Simulation summary

MACE-MPA-0 (machine-learned potential) predicts that the (100) surface of Hg2As3Br (C2/c) (8.0 Å film) has a γ_surf of 0.18 J/m^2.

MACE-MPA-0 (machine-learned potential) predicts that a (100)-oriented surface of Y4SiSe3 (I4/mmm) (14.3-Å-thick slab) has a γ_surf of 0.62 J/m^2.

DFT-r2SCAN predicts that a (100)-oriented surface of ordered GaP0.4As0.4Sb0.2 (C2) (13.4-Å-thick slab) has a γ_surf of 1.09 J/m^2.

PET-OMat-S (machine-learned potential) gives a (110)-oriented surface of MgSc3Ni2 (P4/mmm) (4.4-Å-thick slab) a γ_surf of 1.04 J/m^2.